DFT results

At the HISS level, oxygen vacancy (V_O) in amorphous indium zinc oxide with In:Zn = 5:1 (number of atoms: 174, sample index: 5, Fermi level: CBM, reference: ½O2) (remark: a learned potential made the glass; not checked against measurements; corrected for the glass's own relaxation) shows an E_f at the most stable site (q = +2) of 2.27 eV.
At the HSE level, interstitial H in non-crystalline In-Ga oxide of metal ratio In:Ga = 3:1 (number of atoms: 180, sample index: 8, Fermi level: CBM, reference: ½H2) (remark: a learned potential made the glass; not checked against measurements) shows an E_f at the most stable site (q = +1) of -1.58 eV and a ΔEf(q = -1) at the lowest-energy site, with q = -1 limited to the hydride of 1.29 eV.
According to r²SCAN, interstitial H in amorphous InGaZnO4 of low density (5.53 g/cm³) (168-atom sample no. 8, Fermi level at the conduction band minimum, against ½H2) (remark: a learned potential made the glass; not checked against measurements; includes a lasting rearrangement of the glass) has an energy of formation at the most favourable site as a hydroxyl group with two neighbouring trapped electrons (charge -1) of -0.06 eV.
At the HSE level, an O vacancy in amorphous In2O3 (180-atom sample no. 3, Fermi level at the conduction band minimum, against ½O2) (remark: a learned potential made the glass; not checked against measurements) shows an E_f at the most stable site (q = +2) of 1.35 eV and an E_f at the most stable site (q = 0) of 2.38 eV.
At the HSE level, oxygen vacancy (V_O) in amorphous indium gallium oxide with In:Ga = 1:5 (number of atoms: 180, sample index: 6, Fermi level: CBM, reference: ½O2) (remark: a learned potential made the glass; not checked against measurements; corrected for the glass's own relaxation) shows an E_f at the most stable site (q = +2) of 2.77 eV.
At the HISS level, hydrogen interstitial in a-Ga2O3 (number of atoms: 180, sample index: 3, Fermi level: CBM, reference: ½H2) (remark: a learned potential made the glass; not checked against measurements) shows an E_f at the most stable site (q = +1) of 0.02 eV and a ΔEf(q = -1) at the lowest-energy site, with q = -1 limited to the hydride of -0.15 eV.
At the HSE level, oxygen vacancy in amorphous In–Ga–Zn–O (In:Ga:Zn = 3:1:2) (number of atoms: 168, sample index: 4, Fermi level: CBM, reference: ½O2) (remark: a learned potential made the glass; not checked against measurements; corrected for the glass's own relaxation) shows an E_f at the most stable site (q = +2) of 1.25 eV and an E_f at the most stable site (q = 0) of 1.81 eV.
At the HSE06 (relaxed in HSE06) level, oxygen vacancy (V_O) in amorphous gallium zinc oxide with Ga:Zn = 2:1 (number of atoms: 168, sample index: 3, Fermi level: CBM, reference: ½O2) (remark: a learned potential made the glass; not checked against measurements) shows an E_f at the most stable site (q = +2) of 3.16 eV and an E_f at the most stable site (q = 0) of 2.97 eV.
According to HISS, oxygen vacancy (V_O) in amorphous indium zinc oxide with In:Zn = 2:1 (number of atoms: 168, sample index: 3, Fermi level: CBM, reference: ½O2) (remark: a learned potential made the glass; not checked against measurements; corrected for the glass's own relaxation) has an E_f at the most stable site (q = +2) of 2.39 eV.
According to r²SCAN, interstitial H in amorphous In-Ga-Zn-O with an In:Ga:Zn atomic ratio of 2:3:1 (number of atoms: 174, sample index: 5, Fermi level: CBM, reference: ½H2) (remark: a learned potential made the glass; not checked against measurements; includes a lasting rearrangement of the glass) has an energy of formation at the most favourable site as a hydroxyl group with two neighbouring trapped electrons (charge -1) of 0.63 eV.
According to HSE, interstitial H in non-crystalline Ga-Zn oxide of metal ratio Ga:Zn = 1:2 (number of atoms: 156, sample index: 3, Fermi level: CBM, reference: ½H2) (remark: a learned potential made the glass; not checked against measurements) has an E_f at the most stable site (q = +1) of -0.82 eV and a ΔEf(q = -1) at the lowest-energy site, with q = -1 limited to the hydride of 0.18 eV.
At the HSE06 (relaxed in HSE06) level, interstitial H in non-crystalline In-Zn oxide of metal ratio In:Zn = 1:3 (number of atoms: 153, sample index: 4, Fermi level: CBM, reference: ½H2) (remark: a learned potential made the glass; not checked against measurements; includes a lasting rearrangement of the glass) shows an energy of formation at the most favourable site as a hydroxyl group with two neighbouring trapped electrons (charge -1) of 1.01 eV.
According to HSE06 (relaxed in HSE06), interstitial H in non-crystalline Ga-Zn oxide of metal ratio Ga:Zn = 5:1 (number of atoms: 174, sample index: 4, Fermi level: CBM, reference: ½H2) (remark: a learned potential made the glass; not checked against measurements) has an E_f at the most stable site (q = +1) of -0.44 eV and a ΔEf(q = -1) at the lowest-energy site, with q = -1 limited to the hydride of 0.23 eV.
At the HSE06 (relaxed in HSE06) level, interstitial H in non-crystalline Ga-Zn oxide of metal ratio Ga:Zn = 1:1 (number of atoms: 162, sample index: 1, Fermi level: CBM, reference: ½H2) (remark: a learned potential made the glass; not checked against measurements; includes a lasting rearrangement of the glass) shows an energy of formation at the most favourable site as a hydroxyl group with two neighbouring trapped electrons (charge -1) of -0.06 eV.
At the HSE06 (relaxed in HSE06) level, interstitial H in non-crystalline In-Zn oxide of metal ratio In:Zn = 1:1 (number of atoms: 162, sample index: 6, Fermi level: CBM, reference: ½H2) (remark: a learned potential made the glass; not checked against measurements; the trap may ionise in a larger cell) shows an energy of formation at the most favourable site as a hydroxyl group with two neighbouring trapped electrons (charge -1) of -0.03 eV.
According to r²SCAN, interstitial H in amorphous In-Ga-Zn-O with an In:Ga:Zn atomic ratio of 5:1:3 (mean across samples, EF at CBM, reservoir ½H2) (remark: a learned potential made the glass; not checked against measurements) has an E_f at the most stable site (q = +1) of -1.61 eV and a ΔEf(q = -1) at the lowest-energy site, with q = -1 limited to the hydride of 0.97 eV.